Simulation summary

We ran r²SCAN on Sc3Au2 (space group P4/mbm) (remark: metallic, and in good metals electrons carry most of the heat) and found that its bulk over shear modulus is 3.63, its longitudinal sound speed is 4.01 km/s, its transverse sound speed is 1.80 km/s, its mean sound speed is 2.03 km/s, its Debye temperature is 220 K and its minimum lattice thermal conductivity is 0.56 W/(m K).
When SrLa3Ni2O8 (space group Amm2) is calculated with r²SCAN+U, the elastic constant (C11) is 242 GPa, the elastic constant (C12) is 104 GPa, the elastic constant (C13) is 108 GPa, the elastic constant (C22) is 244 GPa, the elastic constant (C23) is 108 GPa and the elastic constant (C33) is 262 GPa.
We ran r²SCAN on Ti3InO (space group Pm-3m) and found that its colour CIELAB (L*) is 79, its colour CIELAB (a*) is -1, its colour CIELAB (b*) is -2 and its colour CIELAB (C*) is 2.
When Ba2AgSe3 (space group Cmcm) is calculated with r²SCAN+rVV10, the colour CIELAB (L*) is 40, the colour CIELAB (a*) is -2, the colour CIELAB (b*) is -15 and the colour CIELAB (C*) is 15.
When MgPtZn (space group Cmcm) is calculated with r²SCAN, the resistivity times mean free path along worst axis is 15.9 ×10⁻¹⁶ Ω m².
We ran r²SCAN on Nb2ZnIn (space group I4/mmm) and found that its unscreened plasma energy of free electrons is 5.14 eV, its least unscreened plasma energy over polarisations is 3.76 eV, its lowest plasmon is 15.94 eV, its sunlight absorbed by an opaque piece is 42 %, its daylight through a 10 nm film is 25 % and its width of hyperbolic range is 0.00 eV.
We ran r²SCAN on V2Mo3Cr (space group Cmmm) and found that its reflectance (450 nm) is 58 %, its reflectance (550 nm) is 61 %, its reflectance (633 nm) is 61 % and its reflectance (650 nm) is 61 %.
We ran r²SCAN on ScTi4S8 (space group R-3m) and found that its nearest neighbours (Ti–S) is 2.42 Å and its nearest neighbours (Sc–S) is 2.54 Å.
We ran r²SCAN on Zr2Ti3Cu2 (space group R3m) and found that its states at the Fermi level is 0.67 per eV per atom.
When C10H10Cl2N2Si (space group P-1) is calculated with r²SCAN+rVV10, the hole mass (at 14° from [111]) is 8.4 m_e, the hole mass (at 27° from [11−1]) is 14 m_e and the hole mass (at 15° from the normal to the ac plane) is 32 m_e.
When Tl2AgMnBr5 (space group Cmc21) is calculated with r²SCAN+U+rVV10, the energy above hull is 32 meV/atom, the density is 6.15 g/cm³ and the formation energy with spin-orbit coupling is -0.884 eV/atom.
When NbNiCu (space group P-6m2) is calculated with r²SCAN, the states at the Fermi level per eV per atom of its element (Nb 4d) is 1.03, the states at the Fermi level per eV per atom of its element (Ni 3d) is 0.77 and the states at the Fermi level per eV per atom of its element (Cu 3d) is 0.11.
When Cs6Fe2O5 (space group C2/m) is calculated with r²SCAN, the Curie Weiss temperature is -375 K.
We ran r²SCAN+U+rVV10 shifted to the HSE06 gap on K3Mn2Cl7 (space group I4/mmm) and found that its onset of direct absorption at 1 per μm is 5.66 eV, its theoretical onset above band gap is 0.19 eV, its onset of direct absorption at 10 per μm is 5.81 eV, its direct absorption at 589 nm is 0.00 per μm and its efficiency of an ideal solar cell 0.5 μm thick by direct absorption is 0.0 %.
We ran r²SCAN on La2YGe2 (space group P4/mbm) and found that its nearest neighbours (Y–Ge) is 3.04 Å and its nearest neighbours (La–Ge) is 3.08 Å.
We ran r²SCAN+rVV10 on Hg3TiO2F6 (space group R-3m) and found that its formation energy is -2.17 eV/atom.